DFT results

formula, space group, system, functional, remark, result
cubic MgCaAuAg, F-43m, -, PET-OMat-S (machine-learned potential), -, lowest optical-branch frequency at the BZ center (negative for an imaginary mode) 49.36 cm⁻¹
MgYGaO4, Imma, -, mBJ, -, calculated lowest direct band-gap energy E_dir 4.644 eV
hexagonal Sc3CoAl3Ge2, P-62m, -, DFT (PBEsol), -, bulk modulus B 109 GPa
tetragonal TiNbMoAl5, P4/mmm, -, DFT-LDA, doubtful: it includes the strain energy of another functional's geometry, E_f -0.3 eV per atom
rhombohedral Ti2CrN, R-3m, in the Zr2CrN lattice, DFT-LDA, -, density of electronic states g(E) within roughly 0.2 eV on either side of the Fermi level 1.296 states/eV per atom; average band velocity magnitude at E_F 1.648 10⁵ m/s; spin polarization P close to the Fermi level -0.64 %; highest spin magnetic moment among all atomic sites 3.572 Bohr magnetons
orthorhombic NbAl, Cmcm, -, DFT (PBEsol), -, lowest optical-branch frequency at the BZ center (negative for an imaginary mode) 118.5 cm⁻¹
ScHfMo4, F-43m, -, HISS, -, calculated bandgap energy 0.0 eV
orthorhombic Zr2VWCo2Si4, C222, -, AM05, doubtful: it includes the strain energy of another functional's geometry, ΔE_mix vs. I-4m2 ZrWCoSi2 and I-4m2 ZrVCoSi2 -1.058 meV atom⁻¹
rhombohedral CsRbK2BeAs2, R3m, -, MACE-MPA-0 (machine-learned potential), -, E_f -0.4 eV per atom
rhombohedral Au2LiZn4, R-3m, -, PET-MAD-S 1.6 (machine-learned potential), -, elastic constant C44 3.38 GPa; VRH Poisson's ratio 0.412; polycrystalline longitudinal sound velocity 2.861 km s⁻¹; transverse sound velocity v_t of the polycrystalline aggregate 1.104 km s⁻¹; elastic-constant Debye temperature T_D 147.6 K
cubic RbNa2As, Fm-3m, -, vdW-DF3-opt1, without LO-TO splitting, maximum zone-center phonon frequency (no LO-TO splitting) 153 cm⁻¹
tetragonal ordered Hf0.5Zr0.5RhAs, P-4m2, -, revPBE0, -, V/N 19 Å³ per atom
tetragonal SrSnN2, I-42d, -, DFT (PBEsol), without LO-TO splitting, maximum zone-center phonon frequency (no LO-TO splitting) 654 cm⁻¹
rhombohedral Zr6CN5, R32, -, r2SCAN+rVV10, -, E_f -1.4 eV per atom
tetragonal ordered BeS0.5Se0.5, P-4m2, -, PET-OMAD-S+D3(BJ) (machine-learned potential), -, V/N 15 Å³ per atom
tetragonal Rb3NbO4, I4/mmm, -, optB88-vdW, -, E_f -1.9 eV per atom